Simulation summary

Mg₃Zr₄ (P6₃/m), neutral missing magnesium atom (v_Mg), cell size N_atoms = 28
functional: DFT (r2SCAN)
average DOS within approximately ±0.4 eV of the Fermi level: 0.895 states/eV per atom

CoNi3Cu2 (P3m1)
functional: DFT-PBEsol
v_t (polycrystal): 3.123 km/s
Debye temperature from elastic constants: 472.5 K